Compound	Case	Method	Remark	Total spin population on the Al atoms [electrons]	Total spin population on the N atoms [electrons]	Total spin population on the O atoms [electrons]
2H-aluminium nitride	oxygen in an interstitial position (O(i)), charge state -1, total spin 1/2, point group approx. Cs	DD-PBE0 on HSE06 geometries	this charge is never the stable one	0.03	0.73	0.24